Computed values

1. Cs2PbSi in I41/a: r²SCAN bulk modulus 13 GPa
2. Ta3N2 in R-3c, No. 167: r²SCAN bulk modulus 316 GPa
3. MgCo2O4 in Imma, No. 74: r²SCAN bulk modulus 196 GPa
4. Ca2TiO4 in Fd-3m, No. 227: r²SCAN+U bulk modulus 133 GPa
5. CsPrS2 in R-3m, No. 166: r²SCAN+rVV10 bulk modulus 43 GPa
6. Ge2Si in P42/ncm, No. 138: r²SCAN bulk modulus 75 GPa
7. MnPtO3 in R-3, No. 148: r²SCAN+U bulk modulus 172 GPa
8. CdZn3Mn4S8 in P-4: r²SCAN bulk modulus 66 GPa
9. Zr2BeGeTe in P-6m2, No. 187: r²SCAN+rVV10 bulk modulus 119 GPa
10. Fe2Al2SiTe2 in C2/m: r²SCAN bulk modulus 34 GPa
11. TiTa3W9Ru2 in I4mm, No. 107: r²SCAN bulk modulus 284 GPa
12. LaBN2 in P21, No. 4: r²SCAN bulk modulus 123 GPa
13. AgAlTeS in Cc, No. 9: r²SCAN+rVV10 bulk modulus 59 GPa
14. Cr2Nb8Mo4O7 in P4/mmm, No. 123: r²SCAN bulk modulus 253 GPa
15. BaLaThCu3Bi4 in Cc: r²SCAN+rVV10 bulk modulus 66 GPa
16. V2S5 in Fdd2, No. 43: r²SCAN bulk modulus 7 GPa